Formula, System, Theory, Remark, "Log10 of the net rate per site in s⁻¹, ignoring competing reactions (150 °C)", "Log10 of the net rate per site in s⁻¹, ignoring competing reactions (250 °C)", "Log10 of the net rate per site in s⁻¹, ignoring competing reactions (350 °C)"
amorphous SiO₂ with 4.1×10¹⁴ OH/cm², "reaction O-H* + Hf(MeCp)2Me2 → O-Hf(MeCp)2Me* + CH4 (Hf(MeCp)2Me2 = dimethylbis(methylcyclopentadienyl)hafnium) at a full inhibitor layer of (dimethylamino)trimethylsilane (bound by SiMe3(NMe2) + H* → SiC3H9* + C2H7N; 2.8 per nm²), less one molecule per cell,, in-plane cell area 1.45 nm², pressure of the gas 10 Pa", transition-state theory on rev-vdW-DF2//r2SCAN+rVV10, not checked against measurements; one patch of a glass that a learned potential made; the slab has a lower form; with estimated vibrations, -7.3, -6.4, -5.7